Crystal  Symmetry  Case  Functional  Remark  Result
Al(CH3CH(CH2)CH3) adsorbed on Al/Cu-terminated η2-CuAl(001) (axes b < c < a)  -  -  RPBE//rev-vdW-DF2  the same calculation in rev-vdW-DF2 missed its lab check  formation energy (against Al(s), CH4(g) and H2(g)) 3.08 eV
GaP  F-43m  Ni_Ga at the Ga core of the 90° Shockley partial dislocation, Burgers vector 1/6⟨112⟩, line along ⟨110⟩, glide plane (111), core structure: glide set, with the double-period reconstruction, one defect per 15.4 Å of line  HSE06 on r²SCAN geometries  the same calculation in r2SCAN missed its lab check in Si  binding energy to the dislocation (positive if they attract, Fermi level 0.75 eV above the valence band) 1.14 eV
SiO2/GaN stack with interfaces on the polar GaN faces  -  O atom (bonded to 1 Si at 1.62 Å and 1 Ga at 1.82 Å with an angle of 125°; 2.7 Å from the defect's centre; 1.0 Å into the amorphous SiO2 from the interface at the Ga face (0001) of GaN) at an O vacancy (charge 0; 0.7 Å into the amorphous SiO2 from the interface at the Ga face (0001) of GaN) in a stack  PBEsol ΔSCF on HSE06 geometries  atoms' shifts narrowly missed their lab check; one small model of the interface  core-level O 1s binding-energy shift (relative to the same atom without the defect) -0.25 eV; initial-state part of the O 1s shift (relative to the same atom without the defect) 0.05 eV; final-state (screening) part of the O 1s shift (relative to the same atom without the defect) -0.30 eV
β-Si3N4(0001):F,NH (6.0 and 6.0 nm⁻²)  -  Hf atom (bonded to 4 Br, and to F of the surface) of intact adsorbed HfBr4, coverage 0.67 × 10¹⁴ cm⁻²  PBEsol ΔSCF on r²SCAN+rVV10 geometries  its lab check passed, but had no case like this; its calibration, in a metal, may not carry over; less sure for a transition metal in a compound  core-level Hf 4f7/2 binding energy (from the vacuum level of the adsorbate-free surface, calibrated to one measured line) 22.46 eV